Q: What does PET-OMat-S (machine-learned potential) give for H6LiSrTi in F-43m, cubic?
A: The volume is 12.6 Å³ per atom.

Q: What does DFT (LDA) give for YSc3In3N7 in R3m?
A: The volume is 11.9 Å³ per atom.